First-principles data

single oxygen vacancy with an added NH unit near the amorphous Al₂O₃/amorphous InGaZn₄O₇ heterointerface, in the amorphous Al₂O₃, 0.2 Å away from interface 1 by HISS (remark: one site in one model; one charge is only metastable; the glass itself may hold the carrier; the passivant doesn't stay bonded at the defect; the same calculation in HSE06 missed its lab check) => transition level above valence band of amorphous InGaZn4O7 (0/-2) 4.37 eV
substitutional indium (In_Hf) near the interface in an amorphous HfO₂-on-InGaZn₄O₇ stack, both layers amorphous, 1.1 Å from interface 1 in a-HfO₂, coordinated by 7 O by HSE06 (remark: one site in one model; the glass itself may hold the carrier; this method missed its lab check) => transition level above valence band of amorphous InGaZn4O7 (0/-1) 0.52 eV, transition level below conduction band of amorphous InGaZn4O7 (0/-1) 1.96 eV, transition level above valence band of amorphous HfO2 (0/-1) 0.25 eV, transition level below conduction band of amorphous HfO2 (0/-1) 5.30 eV